r2SCAN meta-GGA gives the (100) surface plane of tetragonal Ga3 Nb5 [I4/mcm, tetragonal] (top layer Nb, then Ga) a tensile surface stress averaged over directions of 1.9 N/m.

r2SCAN meta-GGA predicts that the (10-11) surface plane of hexagonal Al3 C1 Ta5 [P6_3/mcm, hexagonal] (top layer half a layer of TaAl, then TaAl and Ta2C) has a tensile surface stress averaged over directions of 2.5 N/m.

r2SCAN meta-GGA predicts that the (01-12) surface plane of rhombohedral Pt1 Rh3 Y2 [R-3m, rhombohedral] (top layer half a layer of Rh, then Y) has a tensile surface stress averaged over directions of 2.1 N/m.

r2SCAN+rVV10 predicts that the (20-1) surface of Ba2Bi2O2S3 [C2/m] (ending in S over Bi) has a tensile surface stress averaged over directions of -0.1 N/m.

r2SCAN+rVV10 predicts that the (100) surface plane of orthorhombic AgNO2 (silver nitrite) [Imm2, orthorhombic] (top layer AgNO2, then AgNO2) has a tensile surface stress averaged over directions of 0.5 N/m.

r2SCAN meta-GGA predicts that the (112) surface plane of tetragonal Ca1 P2 Pd2 [I4/mmm, tetragonal] (top layer P, then CaPd2) has a tensile surface stress averaged over directions of 0.8 N/m.

r2SCAN meta-GGA predicts that the (111) surface plane of orthorhombic Co2B (dicobalt boride) [Fddd, orthorhombic] (top layer Co, then 2 Co) has a tensile surface stress averaged over directions of 2.0 N/m.

r2SCAN meta-GGA gives the (001) surface of Ca5Au3 [I4/mcm] (ending in half a plane of Au over 2 Ca) a tensile surface stress averaged over directions of -0.4 N/m.

r2SCAN meta-GGA gives the (10-10) surface of TbAuIn [P-62m] (ending in half a plane of TbAuIn over In) a tensile surface stress averaged over directions of 1.1 N/m.

r2SCAN meta-GGA predicts that the (010) surface plane of orthorhombic N1 Ta3 Zn1 [Cmcm, orthorhombic] (top layer Zn, then 2 Ta) has a tensile surface stress averaged over directions of 3.7 N/m.

r2SCAN meta-GGA gives the (10-10) surface plane of hexagonal B1 Pt2 [P6_3/mmc, hexagonal] (top layer B1 Pt2, then B1 Pt2) a tensile surface stress averaged over directions of 1.4 N/m.

r2SCAN meta-GGA gives the (10-10) surface plane of hexagonal Ba1 Cu2 Pd3 [P6/mmm, hexagonal] (top layer half a layer of BaPd, then Cu) a tensile surface stress averaged over directions of 1.8 N/m.

r2SCAN meta-GGA gives the (10-11) surface of Sc2GeS [R-3m] (ending in half a plane of Ge over Sc) a tensile surface stress averaged over directions of -0.7 N/m.

r2SCAN+rVV10 gives the (010) surface plane of orthorhombic Sb2 Se5 Te1 [Cmcm, orthorhombic] (top layer 2 Se, then 2 Se and 2 Sb) a tensile surface stress averaged over directions of -0.1 N/m.

r2SCAN meta-GGA predicts that the (101) surface plane of monoclinic Mg1 O10 Ti5 [P2_1/m, monoclinic] (top layer 4 O, then MgTiO2) has a tensile surface stress averaged over directions of 1.4 N/m.

r2SCAN meta-GGA predicts that the (100) surface plane of cubic Al1 Rh1 Ru1 Zr1 [F-43m, cubic] (top layer half a layer of RuRh, then ZrAl) has a tensile surface stress averaged over directions of 2.6 N/m.

r2SCAN meta-GGA predicts that the (110) surface plane of tetragonal Sb1 Sc2 [P4/nmm, tetragonal] (top layer half a layer of Sc, then ScSb) has a tensile surface stress averaged over directions of 0.9 N/m.

r2SCAN meta-GGA predicts that the (001) surface plane of orthorhombic As1 Co1 Nb1 [Pnma, orthorhombic] (top layer Co, then As) has a tensile surface stress averaged over directions of 2.9 N/m.

r2SCAN meta-GGA gives the (0001) surface plane of trigonal F6 Pd1 Sr1 Zn1 [P312, trigonal] (top layer half a layer of ZnPd, then 3 F) a tensile surface stress averaged over directions of 0.3 N/m.

r2SCAN meta-GGA predicts that the (100) surface plane of monoclinic N2 Zr5 [C2/c, monoclinic] (top layer Zr, then N) has a tensile surface stress averaged over directions of 1.6 N/m.

r2SCAN meta-GGA predicts that the (100) surface plane of cubic Ca1 O4 Pd3 [Pm-3n, cubic] (top layer half a layer of CaPd2, then PdO4) has a tensile surface stress averaged over directions of 1.1 N/m.

r2SCAN+rVV10 predicts that the (100) surface plane of cubic Ag3 Se4 Ti1 [P-43m, cubic] (top layer half a layer of Ag, then 2 Se) has a tensile surface stress averaged over directions of 0.4 N/m.

r2SCAN meta-GGA gives the (10-11) surface plane of trigonal C3 Hf1 Nb2 [P-3m1, trigonal] (top layer half a layer of C, then Nb, C and Hf) a tensile surface stress averaged over directions of 1.4 N/m.

r2SCAN meta-GGA gives the (001) surface plane of tetragonal Ge1 Pr5 Si2 [I4/mcm, tetragonal] (top layer half a layer of Ge, then 2 Pr) a tensile surface stress averaged over directions of -0.1 N/m.